First-principles data

## IrLaSiP (space group P4/nmm), Cu incorporated on the Ir sublattice, sublattice concentration 1/8
HSE results
substitutional energy: 2.34 eV